First-principles data

According to PET-OMAD-S (machine-learned potential), PtTiSi [Pnma] (remark: without LO-TO splitting) has a highest zone-center phonon of 435 cm⁻¹.
According to HSEsol, LaPtSn [P-6m2] (-1.2% biaxial strain in the (11-20) plane) (remark: without LO-TO splitting) has a highest zone-center phonon of 184 cm⁻¹.
According to r²SCAN+rVV10, CoFI [P21/m] (remark: without LO-TO splitting) has a highest zone-center phonon of 404 cm⁻¹.
According to SevenNet-l3i5 (machine-learned potential), ordered LaCuGe0.5Sn0.5 [P-6m2] (remark: without LO-TO splitting) has a highest zone-center phonon of 195 cm⁻¹.
At the r²SCAN level, GaAu3Sr2 [Pmm2] (remark: without LO-TO splitting) shows a highest zone-center phonon of 190 cm⁻¹.
According to PBEsol, PdAu4La [F-43m] (remark: without LO-TO splitting) has a highest zone-center phonon of 226 cm⁻¹.
At the HSE06 level, W3Ti2 [R-3m] (ε_biax = +3% in the (0001) plane) (remark: without LO-TO splitting) shows a highest zone-center phonon of 279 cm⁻¹.
At the LDA level, ordered InAs0.25Sb0.75 [Pmm2] (ε_biax = +2% in the (001) plane) (remark: doubtful: differences from other cells or methods may come from unequal k-meshes, smearings or other settings; without LO-TO splitting) shows a highest zone-center phonon of 204 cm⁻¹.
According to SevenNet-l3i5+D3(BJ) (machine-learned potential), GeSbS3 [R-3] (remark: without LO-TO splitting) has a highest zone-center phonon of 371 cm⁻¹.
According to MACE-MPA-0 (machine-learned potential), CdHg5Se2Te4 [Cm] (at 1 GPa) (remark: without LO-TO splitting) has a highest zone-center phonon of 152 cm⁻¹.
At the r²SCAN level, RuW2Ti2 [I4/mmm] (remark: without LO-TO splitting) shows a highest zone-center phonon of 343 cm⁻¹.
At the PBEsol level, BiIn6SbTe4 [C2/m] (remark: without LO-TO splitting) shows a highest zone-center phonon of 123 cm⁻¹.
At the PET-OMAD-S (machine-learned potential) level, MoTiGe [Pmmn] (remark: without LO-TO splitting) shows a highest zone-center phonon of 288 cm⁻¹.
At the PBEsol level, ordered FrBa0.5Sr0.5F3 [Fm-3m] (ε_biax = +2% in the (111) plane) (remark: without LO-TO splitting) shows a highest zone-center phonon of 416 cm⁻¹.
According to PET-OMat-S (machine-learned potential), WC-type ZrSe (remark: without LO-TO splitting) has a highest zone-center phonon of 231 cm⁻¹.
At the r²SCAN+D3(BJ) level, VHfSe4 [P2/m] (remark: without LO-TO splitting) shows a highest zone-center phonon of 254 cm⁻¹.